Calculated properties

[HSE06-D3(BJ)//r2SCAN+rVV10] α-cristobalite SiO2(101) surface with a coverage of 4.9 Cl/nm², etch step (*O)3SiCl + HCl(g) + H2O(g) → (*O)2SiCl2 + *OH + H2O(g) (HCl breaking the Si-O back bond, with H2O as the proton's relay), 1.63 nm² cell (remark: r2SCAN+rVV10 missed its lab check on barriers): intrinsic activation barrier (referenced to the adsorbed reactants) = 1.56 eV, TS energy relative to isolated reactants = 0.95 eV, activation energy of the reverse reaction starting from the adsorbed products = 0.09 eV
[HSE06-D3(BJ)//r2SCAN+rVV10] hydroxylated m-HfO2(-111) (2.3 terminal OH, 2.3 bridging OH and 2.3 H2O per nm²), reaction O-H* + AlMe2(OiPr) → O-AlMe(OiPr)* + CH4 (first ligand exchange), 1.31 nm² cell (remark: r2SCAN+rVV10 missed its lab check on barriers; other bonds change too): transition-state energy relative to the adsorbed state = 0.67 eV
[optB86b-vdW on r2SCAN geometries] zirconium nitride (ZrN) (space group Fm-3m, cubic), vacancy-mediated lanthanum diffusion, on Zr's site, paired with a vacancy of Zr (remark: not checked against measurements): solute–vacancy binding energy (positive = attractive) = 0.04 eV
[HSE06 on r2SCAN geometries] amorphous 1:3:6 indium-gallium-zinc oxide, O atom (bonded to 3 Zn; 3.06 Å from the defect) at an O vacancy (charge +2; the missing O was bonded to 1 In and 3 Zn; nearest metals Zn at 2.0 Å, Zn at 2.0 Å, In at 2.4 Å, Zn at 2.5 Å and Zn at 2.9 Å) (remark: such values missed their lab check; a learned potential made the glass): nuclear quadrupole coupling constant C_Q of ¹⁷O = 3.71 MHz
[binary-encounter-Bethe (BEB) theory on G0W0 levels//ωB97X-D3(BJ)] gaseous Al(acac)2, name: bis(acetylacetonato)aluminium (remark: not checked against measurements): peak position of the electron-impact ionization cross section = 77 eV
[PW6B95-D3(BJ)//ωB97X-D3(BJ)] prereaction complex for the ligand exchange Ru(CH3)2Cl2(g) + Al(CH3)3(g) → Ru(CH3)3Cl(g) + Al(CH3)2Cl(g), triplet (remark: not checked against measurements): H_rel (298 K, separated reactants as zero) = -76.5 kJ/mol
[HSE06] MgO (space group Fm-3m), Al on Mg's site next to N on O's site, charge +1, spin 1/2, about C2v symmetry, nucleus: N with 1 Al at 1.98 Å and 5 Mg at 2.15 to 2.24 Å, part of the defect and with the most spin: isotropic part of the nitrogen-14 hyperfine tensor = 13.8 MHz, nitrogen-14 anisotropic hyperfine parameter (A∥ − a)/2 = 35.9 MHz, ¹⁴N nuclear quadrupole coupling constant = 6.51 MHz, asymmetry parameter η = 0.18, spin density integrated over the atom's Voronoi cell = 0.780 electrons, N_s↑ − N_s↓ in the atom's PAW sphere = 0.015 electrons
[ωB97M-V/SMD//B3LYP-D4] fifth transition state in the aqueous cleavage of the B-N bond of B(NH2)(OH)-NHB(NH2)2 (a cluster model of boron nitride) by water, 3 further explicit waters, in pure water, associative path; at this point: B-N breaks: B(central)–N(leaving) Wiberg index = 0.26, IAO partial charge of the central B = 0.86 e, q_IAO(leaving N) = -0.78 e
[rev-vdW-DF2//r2SCAN+rVV10] (2×1) oxygen-covered W(110) surface at half-monolayer coverage in threefold sites, reaction Si2Cl6 → SiCl3* + SiCl3* (dissociative adsorption; SiCl3 = trichlorosilyl), 1.13 nm² cell (remark: not checked against measurements): E_rxn (product vs. separated reactants) = -0.68 eV, E_rxn at the most stable site found (product vs. separated reactants) = -1.70 eV
[PBEsol] interfacial Ar in the Mo(110)/Al2O3(0001) coincidence interface (alpha polymorph of Al2O3, Al-terminated), one solute atom per 0.77 nm², matched at 11:4 surface cells, rotated by 7.1°, Al2O3 strained by 2.4% and -3.9% (remark: not checked against measurements; an idealized interface, with no sites tried inside the Al2O3; the cell's two interfaces act on each other across the thin layer; a lower, rearranged form isn't counted): segregation energy at the preferred site with respect to the substitutional position in bulk Mo (negative = exothermic) = -3.56 eV
[HISS] interstitial H near the SiO2/Si(111) interface, 0.8 Å into the amorphous SiO2 from interface 2, bonded to 1 O at charge +1, bonded to 1 Si at charge -1 (remark: one site in one model; its rebonding leaves an atom further out short of a bond; the same calculation in HSE06 missed its lab check): effective correlation energy U_eff at charge state 0 = 0.14 eV
[binary-encounter-Bethe (BEB) theory on G0W0 levels//ωB97X-D3(BJ)] gaseous CFClBrI, name: bromochlorofluoroiodomethane (remark: this method missed its lab check): peak total electron-impact ionisation cross-section = 15.1 Å²